First-principles data

Task: estimate the DFT-r2SCAN result for TiNbGaAl in Pmmm, orthorhombic.
Answer: cell parameter a 3.906 Å, cell length b 4.009 Å and length of lattice vector c 4.088 Å

Q: What does DFT-HSE06 give for C-site O in YCoC in P42/mmc, tetragonal (1 of 8 replaced)?
A: The DOS near E_F (about ±0.4 eV) is 0.175 states/eV per atom, the spin polarisation in the vicinity of the Fermi level is -12.60 % and the maximum local spin moment is 1.917 Bohr magnetons.

Task: estimate the vdW-DF2 result for Sr2SCl2 in C2/m, monoclinic.
Answer: volume per atom 31.2 Å³ per atom

Q: What does r2SCAN+rVV10 give for the (110) face of V3Rh7 in C2/m, monoclinic (14.5 Å thick film)?
A: The vacuum work function is 4.71 eV.